Calculated properties

| crystal | space group | theory | bulk modulus [GPa] |
|---|---|---|---|
| monoclinic Ti2W2C3 | C2/m, no. 12 | DFT-r2SCAN | 262 |